Relaxed structures from a DFT study of Pt on Si's site next to Se on Si's site in Si (Fd-3m)

They can include metastable forms, forms that only their symmetry keeps from distorting, and reference structures, such as a clean host or a free molecule. Many lattices were held, and may come from another functional. Learned potentials proposed many of the starting structures, and made any amorphous part.

A supercell with the defect (1 Pt, 1 Se and 214 Si atoms, charge +1, net moment 1 μB), relaxed in HSE06:
216
Lattice="16.3327 0 0 0 0 16.3327 0 -16.3327 0" pbc="T T T"
Si 0.799 -4.788 0.555
Si 14.267 -1.931 0.556
Si 11.582 -15.669 0.681
Si 0.694 -15.616 0.67
Si 6.14 -15.643 0.68
Si 3.408 -12.912 0.682
Si 8.855 -12.934 0.683
Si 14.29 -12.922 0.682
Si 0.67 -10.192 0.691
Si 6.12 -10.203 0.684
Si 11.566 -10.206 0.685
Si 3.387 -7.473 0.682
Si 8.845 -7.49 0.683
Si 14.259 -7.459 0.719
Si 6.132 -4.765 0.68
Si 11.562 -4.792 0.692
Si 3.441 -2.027 0.669
Si 8.853 -2.047 0.686
Se 15.794 -3.264 1.902
Si 4.78 -14.272 2.033
Si 10.219 -14.302 2.044
Si 15.655 -14.278 2.04
Si 2.037 -11.556 2.042
Si 7.483 -11.573 2.04
Si 12.928 -11.565 2.045
Si 10.188 -8.865 2.045
Si 4.753 -8.837 2.045
Si 15.632 -8.829 2.049
Si 7.486 -6.128 2.044
Si 4.778 -3.399 2.039
Si 10.211 -3.42 2.039
Si 7.495 -0.681 2.04
Si 2.103 -0.62 1.999
Si 2.025 -6.113 2.073
Si 12.88 -6.123 2.113
Si 12.942 -0.701 2.071
Pt 14.334 -4.749 3.322
Si 8.873 -15.678 3.403
Si 3.433 -15.622 3.407
Si 14.298 -15.643 3.399
Si 0.68 -12.92 3.405
Si 6.129 -12.925 3.405
Si 11.57 -12.932 3.404
Si 3.377 -10.181 3.406
Si 8.834 -10.22 3.406
Si 14.28 -10.201 3.41
Si 6.123 -7.487 3.404
Si 11.535 -7.513 3.413
Si 0.586 -7.413 3.422
Si 3.416 -4.757 3.4
Si 8.848 -4.774 3.408
Si 11.634 -2.143 3.412
Si 6.134 -2.04 3.404
Si 0.8 -1.928 3.429
Si 2.04 -14.288 4.76
Si 7.497 -14.304 4.76
Si 12.929 -14.293 4.765
Si 4.75 -11.56 4.761
Si 10.203 -11.576 4.765
Si 15.646 -11.563 4.764
Si 7.476 -8.856 4.766
Si 12.912 -8.852 4.775
Si 1.999 -8.803 4.763
Si 4.764 -6.127 4.767
Si 10.19 -6.148 4.776
Si 15.518 -6.055 4.832
Si 12.986 -3.571 4.792
Si 2.034 -3.432 4.766
Si 7.489 -3.408 4.763
Si 4.769 -0.68 4.76
Si 10.25 -0.726 4.757
Si 15.625 -0.696 4.762
Si 0.684 -15.663 6.115
Si 6.13 -15.654 6.123
Si 11.578 -15.669 6.119
Si 3.399 -12.927 6.124
Si 8.847 -12.94 6.125
Si 14.291 -12.931 6.123
Si 0.67 -10.197 6.123
Si 6.116 -10.213 6.127
Si 11.561 -10.217 6.131
Si 3.393 -7.481 6.125
Si 8.831 -7.499 6.135
Si 0.656 -4.771 6.142
Si 6.125 -4.765 6.124
Si 8.859 -2.054 6.121
Si 14.291 -2.102 6.115
Si 3.396 -2.037 6.116
Si 14.26 -7.502 6.161
Si 11.552 -4.808 6.154
Si 4.767 -14.289 7.48
Si 10.211 -14.303 7.48
Si 15.652 -14.297 7.477
Si 2.039 -11.561 7.479
Si 7.483 -11.575 7.484
Si 12.926 -11.576 7.489
Si 10.2 -8.855 7.493
Si 15.645 -8.855 7.5
Si 4.756 -8.848 7.483
Si 2.043 -6.124 7.493
Si 7.478 -6.13 7.491
Si 12.91 -6.149 7.526
Si 4.76 -3.404 7.478
Si 10.205 -3.413 7.493
Si 15.66 -3.402 7.512
Si 2.041 -0.682 7.486
Si 7.496 -0.684 7.478
Si 12.936 -0.7 7.473
Si 8.85 -15.657 8.844
Si 14.295 -15.662 8.837
Si 3.407 -15.649 8.839
Si 0.679 -12.927 8.837
Si 6.125 -12.931 8.846
Si 11.568 -12.941 8.844
Si 3.398 -10.207 8.846
Si 8.841 -10.216 8.85
Si 0.676 -7.485 8.848
Si 6.116 -7.489 8.848
Si 3.404 -4.76 8.848
Si 11.573 -2.05 8.842
Si 6.13 -2.042 8.837
Si 14.284 -10.215 8.854
Si 11.552 -7.504 8.875
Si 8.844 -4.773 8.85
Si 14.286 -4.771 8.856
Si 0.686 -2.036 8.859
Si 2.047 -14.282 10.196
Si 7.489 -14.292 10.204
Si 12.933 -14.297 10.202
Si 4.764 -11.566 10.205
Si 10.207 -11.576 10.206
Si 15.653 -11.568 10.206
Si 12.925 -8.859 10.221
Si 2.039 -8.845 10.208
Si 7.481 -8.849 10.207
Si 4.762 -6.124 10.209
Si 10.197 -6.131 10.221
Si 15.65 -6.127 10.212
Si 2.049 -3.399 10.21
Si 7.491 -3.403 10.203
Si 12.929 -3.405 10.211
Si 4.773 -0.676 10.196
Si 10.213 -0.684 10.203
Si 15.656 -0.673 10.21
Si 6.131 -15.651 11.565
Si 11.571 -15.655 11.565
Si 0.686 -15.637 11.559
Si 3.404 -12.924 11.565
Si 8.848 -12.933 11.569
Si 14.29 -12.925 11.562
Si 0.678 -10.202 11.57
Si 6.122 -10.207 11.57
Si 11.564 -10.219 11.576
Si 3.4 -7.485 11.569
Si 8.837 -7.492 11.576
Si 14.289 -7.489 11.572
Si 0.685 -4.764 11.563
Si 6.132 -4.764 11.56
Si 11.567 -4.766 11.57
Si 3.417 -2.036 11.559
Si 8.856 -2.043 11.567
Si 14.291 -2.037 11.563
Si 4.771 -14.284 12.922
Si 10.213 -14.293 12.929
Si 15.662 -14.269 12.916
Si 2.044 -11.559 12.926
Si 7.487 -11.568 12.928
Si 12.93 -11.572 12.936
Si 10.203 -8.853 12.93
Si 4.762 -8.843 12.93
Si 15.649 -8.841 12.938
Si 2.041 -6.12 12.93
Si 7.479 -6.126 12.931
Si 12.924 -6.13 12.928
Si 4.786 -3.392 12.914
Si 10.213 -3.406 12.935
Si 15.656 -3.398 12.915
Si 2.061 -0.66 12.908
Si 7.497 -0.678 12.924
Si 12.934 -0.68 12.927
Si 8.855 -15.653 14.29
Si 3.413 -15.64 14.286
Si 14.288 -15.622 14.262
Si 0.681 -12.912 14.289
Si 6.128 -12.926 14.29
Si 11.569 -12.934 14.296
Si 3.401 -10.2 14.292
Si 8.845 -10.21 14.295
Si 14.288 -10.201 14.299
Si 0.681 -7.475 14.301
Si 6.12 -7.486 14.295
Si 11.563 -7.49 14.29
Si 3.434 -4.766 14.261
Si 8.843 -4.764 14.288
Si 14.294 -4.76 14.272
Si 0.695 -2.026 14.25
Si 6.141 -2.038 14.286
Si 11.578 -2.039 14.298
Si 2.056 -14.266 15.64
Si 7.496 -14.287 15.648
Si 4.767 -11.56 15.649
Si 10.198 -6.132 15.642
Si 2.104 -3.354 15.589
Si 4.788 -0.663 15.638
Si 15.699 -0.621 15.59
Si 12.935 -14.291 15.657
Si 10.21 -11.57 15.654
Si 15.651 -11.557 15.657
Si 2.035 -8.842 15.658
Si 7.483 -8.846 15.654
Si 12.923 -8.836 15.66
Si 4.763 -6.12 15.657
Si 15.617 -6.12 15.659
Si 7.492 -3.402 15.653
Si 12.929 -3.438 15.656
Si 10.211 -0.686 15.656
